First-principles data

Crystal	Symmetry	System	Method	Result
BaPtSn₂Si	I4mm, #107	-	PBEsol	electronic density of states near the Fermi level (within about 0.2 eV) 0.300 states/eV per atom
ZrSnSe₄	P2/m, #10	-	rev-vdW-DF2	electronic density of states near the Fermi level (within about 0.2 eV) 0.309 states/eV per atom
CaPt₂BP	I4mm, #107	in the CaCo₂BP lattice	PBEsol	electronic density of states near the Fermi level (within about 0.2 eV) 0.303 states/eV per atom; polarization-averaged intraband plasma energy 5.091 eV; intraband plasma energy for polarisation parallel to the basal plane 4.019 eV; Drude plasma frequency for light polarized along c 6.742 eV; product of resistivity and electron mean free path, averaged over directions 12.75 10⁻¹⁶ Ω m²; bulk resistivity × MFP, basal plane 18.23 10⁻¹⁶ Ω m²
LaRhGe	P4/nmm, #129	-	vdW-DF3-opt1	electronic density of states near the Fermi level (within about 0.2 eV) 0.964 states/eV per atom